First-principles data

K2GeI4 (Pba2) by PBE, at 0 K, by one route => P_s 11.1 μC/cm²
K2NbOBr5 (Imm2) by optB86b-vdW, at 0 K, by one route => P_s 14.6 μC/cm²
TaDyPb₂O₆ (Pnma) by r2SCAN, at 0 K, by one route => P_s 0.0 μC/cm²
InAg₂S₂I (Pnma) by r2SCAN+rVV10, at 0 K, by one route => P_s 0.0 μC/cm²
PbGe₂S₃ (Cmc2₁) by vdW-DF3-opt2, at 0 K, by one route => P_s 62.3 μC/cm²
Al₃ScC₃ (P6₃/mmc) by r2SCAN, at 0 K, by one route => P_s 0.0 μC/cm²
Nb₂Ba₂O₇ (Cmc2₁) by r2SCAN, at 0 K, by one route => P_s 33.2 μC/cm²
ReNbO₆ (I4) by r2SCAN+rVV10, at 0 K, by one route => P_s 65.7 μC/cm²
CrInCu₂S₄ (Cm) by r2SCAN, at 0 K, by one route => P_s 31.5 μC/cm²
GeBrCl (Pmn2₁) by optB88-vdW, at 0 K, by one route => P_s 13.4 μC/cm²
wurtzite LiBr by r2SCAN+rVV10, at 0 K, by one route => P_s 26.3 μC/cm²
K2MnBr2F4 (C2/m) by r2SCAN+U, at 0 K, by one route => P_s 0.0 μC/cm²
YF3 (Cmcm) by r2SCAN, at 0 K, by one route => P_s 0.0 μC/cm²
TlNbSeBr4 (C2) by r2SCAN, at 0 K, by one route => P_s 38.5 μC/cm²
N-phase NbNaO₃ by r2SCAN+rVV10, at 0 K, by one route => P_s 55.2 μC/cm²; vs experiment: NbNaO3 (phase not stated): spontaneous polarisation 12 μC/cm² (73 K)
ordered NaCd₀.₅Zn₀.₅F₃ (R3) by LDA, at 0 K, by one route => P_s 28.0 μC/cm²
HgAg₂I₄ (Pmn2₁) by r2SCAN, at 0 K, by one route => P_s 1.9 μC/cm²
YLi₃F₆ (R3) by r2SCAN, at 0 K, by one route => P_s 43.9 μC/cm²
Ag2InS2Cl (Cmc21) by r2SCAN+rVV10, at 0 K, by one route => P_s 45.9 μC/cm²
TmAgGe₂Se₄ (Cm) by r2SCAN+rVV10, at 0 K, by one route => P_s 41.0 μC/cm²
PbGe₂Se₃ (Cmc2₁) by optB88-vdW, at 0 K, by one route => P_s 56.1 μC/cm²
BiAsF₆ (R3) by vdW-DF-cx, at 0 K, by one route => P_s 24.3 μC/cm²
Sr2NbSbO6 (R3) by r2SCAN, at 0 K, by one route => P_s 103.0 μC/cm²
boehmite (AlO₂H) (Cmc2₁) by r2SCAN+D4, at 0 K, by one route => P_s 24.6 μC/cm²
MoO₃·H₂O (Cmc2₁) by r2SCAN+rVV10, at 0 K, by one route => P_s 37.4 μC/cm²
Ag3GeS3Cl (P21) by r2SCAN+rVV10, at 0 K, by one route => P_s 39.5 μC/cm²
NbBiSr₂O₆ (Pc) by r2SCAN, at 0 K, by one route => P_s 16.1 μC/cm²
Sb₄AsF₁₅ (Ama2) by r2SCAN, at 0 K, by one route => P_s 39.4 μC/cm²
Al₂SrO₄ (P6₃) by r2SCAN, at 0 K, by one route => P_s 4.3 μC/cm²
2H-NbLiSe₂ by r2SCAN+rVV10, at 0 K, by one route => P_s 0.0 μC/cm²
LaAs₂ (Cc) by r2SCAN+rVV10, at 0 K, by one route => P_s 21.9 μC/cm²
β-GaO₂H (Pmn2₁) by r2SCAN+rVV10, at 0 K, by one route => P_s 33.1 μC/cm²